PBEsol run on VCu3 (Pm-3m) finished: bulk modulus B0 = 154 GPa
PBEsol run on YScB4 (P6/mmm) finished: bulk modulus B0 = 185 GPa
PBEsol run on ordered Hf0.5Ti0.5Al3 (P4/mmm) finished: bulk modulus B0 = 111 GPa
BEEF-vdW run on Cs2MgCdAs2 (P-4m2) finished: bulk modulus B0 = 16 GPa
SevenNet-l3i5 (machine-learned potential) run on Mo2WRu3Ni6 (C2/m) finished: bulk modulus B0 = 243 GPa
SevenNet-l3i5 (machine-learned potential) run on Ba4As2ClBr (P2/m) finished: bulk modulus B0 = 29 GPa
PBEsol run on Rh2AlB2 (I4/mmm) finished: bulk modulus B0 = 232 GPa
PBEsol run on LiNbRhTl (F-43m) finished: bulk modulus B0 = 151 GPa
PET-MAD-S 1.6 (machine-learned potential) run on In3BP4 (Amm2) finished: bulk modulus B0 = 76 GPa
PBEsol run on SrBe2P2 (P-3m1) finished: bulk modulus B0 = 80 GPa
HSE06 run on RuRh3 (Cmmm) finished: bulk modulus B0 = 312 GPa
PET-OMat-S (machine-learned potential) run on GaAlPSb (P3m1) finished: bulk modulus B0 = 58 GPa
PET-OMat-S (machine-learned potential) run on YNiGa2 (R-3m) finished: bulk modulus B0 = 89 GPa
PET-OMat-S (machine-learned potential) run on Ti2IrGe5 (C222) finished: bulk modulus B0 = 119 GPa
PBEsol run on PbHg2MgTe3S (P1) finished: bulk modulus B0 = 21 GPa
PBEsol run on ordered Ti1.5Zr1.5Au (R32) finished: bulk modulus B0 = 138 GPa
r2SCAN run on BiInTe2 (R-3m) finished: bulk modulus B0 = 33 GPa
PBEsol run on ScInZr2N4 (Cmmm) finished: bulk modulus B0 = 231 GPa
SevenNet-l3i5 (machine-learned potential) run on Zr6CoIn2 (P-62m) finished: bulk modulus B0 = 98 GPa
PBEsol run on Cd2HgZnSTe3 (Amm2) finished: bulk modulus B0 = 45 GPa
HSE06 run on PdNiSb (F-43m) finished: bulk modulus B0 = 139 GPa
PBEsol run on MgZn3TeSe3 (Pm) finished: bulk modulus B0 = 56 GPa
PET-MAD-S 1.6 (machine-learned potential) run on Hg3Zn2STe4 (Cm) finished: bulk modulus B0 = 44 GPa
rVV10 run on Sn5PbAs6 (Cm) finished: bulk modulus B0 = 34 GPa
PBEsol run on Ba4ClF7 (Pm) finished: bulk modulus B0 = 29 GPa
MACE-MPA-0 (machine-learned potential) run on CoNiB2 (Amm2) finished: bulk modulus B0 = 254 GPa
PET-MAD-S 1.6 (machine-learned potential) run on Li2CdZnAs2 (R3m) finished: bulk modulus B0 = 54 GPa
HSE06 run on HfRh2Fe (P4/mmm) (remark: not the ground state) finished: bulk modulus B0 = 167 GPa
PET-OMAD-S (machine-learned potential) run on AlGeSb (P-3m1) finished: bulk modulus B0 = 49 GPa
PET-OMAD-S+D3(BJ) (machine-learned potential) run on LiPbSb (P4/nmm) finished: bulk modulus B0 = 44 GPa
PBEsol run on Rb2Pt (Fm-3m) finished: bulk modulus B0 = 15 GPa
LDA run on Hf2Ir2BiSb (P-4m2) finished: bulk modulus B0 = 170 GPa